DFT-PBEsol run on HfZrCN (010) surface in P21/m, 8.1 Å thin film finished: specific surface energy = 3.3 J/m2
r²SCAN+D3(BJ) run on In3GaSe3S in Cm, isolated sheet, 1L finished: heat of formation = -0.6 eV per atom